Computed values

* 180° domain wall parallel to (10-10) in AgI (wurtzite, P6_3mc), IDB* boundary on {10-10}, -3% equibiaxial strain ⊥ c: DFT (r2SCAN) (remark: not checked against measurements; a lower form on the path isn't counted) E_DW -19.1 mJ/m², DW migration barrier (whole wall, one step) 73.2 mJ/m²